First-principles data

GGA-PBEsol gives Mo diffusion along the Σ11 (113)[1-10] symmetric tilt grain boundary in fcc Ir (remark: the same calculation in r2SCAN missed its lab check) a segregation energy from its most stable site in bulk Ir (negative if bound) of -0.05 eV.